Crystal & Case & Functional & net unpaired spin on all germanium atoms combined [electrons] & net unpaired spin on all oxygen atoms combined [electrons] & net unpaired spin on all yttrium atoms combined [electrons] \\
\hline
rutile germanium oxide & substitutional Y on the Ge site (YGe), net charge 0, electron spin 1/2, roughly Cs local symmetry & PBEsol on HSE06 geometries & -0.03 & 1.03 & 0.00 \\